Calculated properties

Within ωB97M-V/C-PCM//B3LYP-D4 with no outer waters and a literature proton hydration energy, the acid dissociation C₄H₆NO₄⁻ ⇌ C₄H₅NO₄²⁻ + H⁺ in aqueous solution (ligand, in any protonation state: iminodiacetate) (remark: the same calculation in ωB97M-V/SMD missed its lab check) is found to have an acid dissociation constant (pKa) at 25 °C of 13.2. Within harmonic transition-state theory on rev-vdW-DF2, the dissociation of Sc(CH₃C(CH₂)CH₃)Cl₂* into ScCl₂* and CH₃C(CH₂)CH₃* on Al/Sc-terminated Al₃Sc(111) (remark: this method missed its lab check on barriers; only an estimate, as no saddle converged) is found to have a log10 of the forward rate constant in s⁻¹ at 200 °C of 7.2, a log10 of the forward rate constant in s⁻¹ at 300 °C of 8.2, a log10 of the forward rate constant in s⁻¹ at 400 °C of 8.9 and a log10 of the site-normalized backward rate constant in s⁻¹ at unit coverages, 300 °C of 11.4. La substituting for Hf at the 180° domain wall on (010) in ferroelectric orthorhombic (Pca2_1) HfO₂ (with the tetragonal pattern reversed and the polar layers in register, which is locally Pbca, charge -1, defect at (0, 0, 0) of the non-polar parent's cell, one defect per 106 Å² of wall, wall moving with oxygen crossing the cation plane) was studied in PBEsol on r2SCAN+rVV10 geometries (remark: not checked against measurements; uncorrected for its images' field, which can attract the wall), where its domain-wall step barrier through the defect, easier direction equals 1.483 eV, its energy barrier for the domain wall to step through the defect in the harder direction equals 1.584 eV, its overall activation energy for the domain wall to cross the defect, easier direction equals 1.607 eV and its largest overall uphill energy for the domain wall to get past the defect, harder of the two directions equals 1.683 eV. An O atom (bonded to 2 In and 1 Zn; to 3 In and 1 Zn without the defect; 3.18 Å from the defect) at interstitial H (charge -1; as H on metal; nearest metals Ga at 1.6 Å, Zn at 2.1 Å, Zn at 3.0 Å, In at 3.2 Å and Zn at 3.3 Å) in amorphous 1:1:2 indium-gallium-zinc oxide was studied in r2SCAN meta-GGA (remark: not checked against measurements; a learned potential made the glass; usually not the lowest form at this charge; includes a lasting rearrangement of the glass; without the cell's charged background, about 0.2 eV higher per unit of positive charge; with the core hole its sign may differ), where its initial-state chemical shift of the O 1s binding energy from its mean in the defect-free film equals -0.63 eV and its initial-state O 1s core-level binding energy shift relative to the same atom in the defect-free structure equals 0.08 eV. La on Si's site in GeSi3 [P-4m2] (an ordered alloy, on the 2g site with 2 Si + 2 Ge neighbours at a mean 2.38 Å, in the growth that favours it most, with chemical potentials relative to the elements of -2.26 eV for La and 0 eV for Si) was studied in r2SCAN with HSE06 band edges (remark: not converged with the cell's size; the defect may not keep this charge in a larger cell; not checked against measurements), where its defect formation energy at the valence band maximum (q = +2) equals 4.57 eV and its defect formation energy at the valence band maximum (q = -2) equals 6.65 eV. An O atom (bonded to 3 Ga; 2.92 Å from the defect) at interstitial H (charge -1; as a hydroxyl; nearest metals Ga at 2.5 Å, Ga at 2.5 Å, Ga at 2.6 Å, Ga at 2.7 Å and Ga at 2.7 Å) in amorphous Ga₂O₃ was studied in HSE06 on r2SCAN geometries (remark: such values missed their lab check; a learned potential made the glass; metals trap two of the electrons, and in HSE06 such forms are almost never as stable as charge +1; includes a lasting rearrangement of the glass), where its ¹⁷O quadrupolar coupling constant C_Q equals 5.84 MHz. the aqueous equilibrium [Cu(H2O)6]²⁺ + C2H4O7P2⁴⁻ ⇌ [Cu(C2H5O7P2)(OH)(H2O)2]²⁻ + 3 H2O (ligand, in any protonation state: 1-hydroxyethane-1,1-diphosphonate) was studied in PBE0-D3(BJ)/SMD//B3LYP-D4 with no outer waters (remark: the same calculation in ωB97M-V/SMD missed its lab check; the method's mean absolute error on like measurements is 8.8 log units), where its binding constant expressed as log10 K at 25 °C equals 36.5. Within RPBE-D3//r2SCAN+rVV10, a freestanding MoSe₂ monolayer with adsorbed AlCl₃ (coverage 0.66 per nm², intact) (remark: not checked against measurements; counts from the monomer, though the vapour can be largely dimers) is found to have an adsorption energy (negative if bound) of -0.85 eV.